Calculated properties

cubic Cu (copper) (Fm-3m, no. 225), H_i–H_i defect pair, 108-atom host supercell, solutes separated by 5.07 Å, no host atom adjacent to both, 6 copper atoms around each hydrogen by DFT-r2SCAN (remark: not checked against measurements) => pair binding energy (positive when binding is favorable) -0.015 eV
one Na atom on free-standing intact monolayer h-BN under 4% biaxial tension by RPBE on r2SCAN+rVV10 geometries (remark: the same calculation in r2SCAN+rVV10 missed its lab check) => −ΔE_ads at the most stable site, relative to the free atom -0.02 eV, energy at the penetration transition state, referenced to the free atom 8.43 eV
one Al atom on free-standing pristine monolayer 1H-MoS2, at 4% biaxial tension by r2SCAN+rVV10 (remark: this method missed its lab check) => −ΔE_ads at the most stable site, relative to the free atom 2.19 eV, energy at the penetration transition state, referenced to the free atom -0.17 eV, energy at the most stable site relative to bulk Al 1.55 eV, energy of the penetration transition state referenced to bulk Al 3.56 eV
1H-TaS2 monolayer, free-standing, with one top-side S point vacancy and one Sn atom by rev-vdW-DF2 (remark: the same calculation in r2SCAN+rVV10 missed its lab check) => −ΔE_ads at the most stable site, relative to the free atom 3.44 eV, energy at the penetration transition state, referenced to the free atom 1.22 eV, energy at the most stable site relative to bulk Sn -0.15 eV, energy of the penetration transition state referenced to bulk Sn 4.51 eV, energy at the most stable site relative to an adatom on the pristine sheet 0.44 eV, ΔETS for passing through the sheet (ref. adatom on pristine sheet) 5.11 eV
one Ti atom on free-standing pristine monolayer 1H-WS2 by r2SCAN+rVV10 (remark: this method missed its lab check; a lower state that displaces an atom of the sheet isn't counted) => −ΔE_ads at the most stable site, relative to the free atom 1.87 eV, energy at the most stable site relative to bulk Ti 3.00 eV
one W atom on free-standing graphene with a divacancy whose 4 rim atoms are replaced by O by HSE06+rVV10 on r2SCAN+rVV10 geometries (remark: the same calculation in r2SCAN+rVV10 missed its lab check; a lower state that displaces an atom of the sheet isn't counted) => −ΔE_ads at the most stable site, relative to the free atom 3.45 eV, energy at the most stable site relative to an adatom on the pristine sheet -2.90 eV
single Cu atom on unsupported 1H-phase WS2 monolayer with a W vacancy and three of the S atoms bonded to it also missing, cut from the upper face by RPBE on r2SCAN+rVV10 geometries (remark: the same calculation in r2SCAN+rVV10 missed its lab check) => −ΔE_ads at the most stable site, relative to the free atom 2.98 eV, energy at the penetration transition state, referenced to the free atom -2.97 eV, energy at the most stable site relative to an adatom on the pristine sheet -2.44 eV, ΔETS for passing through the sheet (ref. adatom on pristine sheet) -2.43 eV
single tantalum adatom on suspended monolayer HfSe2 (1T polytype) without defects by HSE06+rVV10 on r2SCAN+rVV10 geometries (remark: the same calculation in r2SCAN+rVV10 missed its lab check; may not be converged) => −ΔE_ads at the most stable site, relative to the free atom 4.77 eV, energy at the penetration transition state, referenced to the free atom -3.25 eV
Li adatom on free-standing O-doped 1H-WS2 monolayer (one upper-face S replaced by O) by RPBE on r2SCAN+rVV10 geometries (remark: the same calculation in r2SCAN+rVV10 missed its lab check) => −ΔE_ads at the most stable site, relative to the free atom 1.29 eV, energy at the penetration transition state, referenced to the free atom 4.07 eV, energy at the most stable site relative to an adatom on the pristine sheet -0.34 eV, ΔETS for passing through the sheet (ref. adatom on pristine sheet) 5.02 eV
Rh (Fm-3m), Al-O pair (Al on Rh's site and interstitial O), 108-site supercell, 1.76 Å apart, sharing no host neighbours, O beside 3 Rh by PBEsol on rescaled r2SCAN geometries (remark: not checked against measurements; the interaction reaches far, so further shells and periodic images may matter) => pair binding energy (positive when binding is favorable) 0.858 eV
one Rh atom on free-standing monolayer h-BN with a 21.8° tilt boundary of pentagons and heptagons, with B-B bonds by RPBE on r2SCAN+rVV10 geometries (remark: the same calculation in r2SCAN+rVV10 missed its lab check) => −ΔE_ads at the most stable site, relative to the free atom 2.13 eV, energy at the penetration transition state, referenced to the free atom 1.02 eV, energy at the most stable site relative to an adatom on the pristine sheet -1.53 eV, ΔETS for passing through the sheet (ref. adatom on pristine sheet) 1.62 eV
1H-MoTe2 monolayer, free-standing, with one top-side Te point vacancy and one Rh atom by RPBE on r2SCAN+rVV10 geometries (remark: the same calculation in r2SCAN+rVV10 missed its lab check) => −ΔE_ads at the most stable site, relative to the free atom 4.48 eV, energy at the penetration transition state, referenced to the free atom -2.02 eV, energy at the most stable site relative to an adatom on the pristine sheet -1.98 eV, ΔETS for passing through the sheet (ref. adatom on pristine sheet) 0.48 eV
one Cu atom on free-standing monolayer GaS with one S vacancy in the upper face by RPBE on r2SCAN+rVV10 geometries (remark: the same calculation in r2SCAN+rVV10 missed its lab check) => −ΔE_ads at the most stable site, relative to the free atom 1.75 eV, energy at the penetration transition state, referenced to the free atom -0.18 eV, energy at the most stable site relative to an adatom on the pristine sheet -1.41 eV, ΔETS for passing through the sheet (ref. adatom on pristine sheet) 0.17 eV
one Rh atom on free-standing graphene with a single C vacancy whose 3 rim atoms are replaced by N by RPBE on r2SCAN+rVV10 geometries (remark: the same calculation in r2SCAN+rVV10 missed its lab check) => −ΔE_ads at the most stable site, relative to the free atom 3.35 eV, energy at the penetration transition state, referenced to the free atom -1.18 eV, energy at the most stable site relative to an adatom on the pristine sheet -2.45 eV, ΔETS for passing through the sheet (ref. adatom on pristine sheet) -0.27 eV
single W atom on unsupported monolayer hexagonal BN with one B vacancy at 4% equibiaxial tensile strain by RPBE on r2SCAN+rVV10 geometries (remark: the same calculation in r2SCAN+rVV10 missed its lab check) => −ΔE_ads at the most stable site, relative to the free atom 9.89 eV, energy at the penetration transition state, referenced to the free atom -9.09 eV, energy at the most stable site relative to an adatom on the pristine sheet -9.95 eV, ΔETS for passing through the sheet (ref. adatom on pristine sheet) -9.15 eV
single Cs atom on freestanding monolayer 1H-TaS2 with a V_Ta defect by rev-vdW-DF2 (remark: the same calculation in r2SCAN+rVV10 missed its lab check) => −ΔE_ads at the most stable site, relative to the free atom 3.60 eV, energy at the penetration transition state, referenced to the free atom 1.14 eV, energy at the most stable site relative to bulk Cs -2.88 eV, energy of the penetration transition state referenced to bulk Cs 1.86 eV, energy at the most stable site relative to an adatom on the pristine sheet 0.01 eV, ΔETS for passing through the sheet (ref. adatom on pristine sheet) 4.75 eV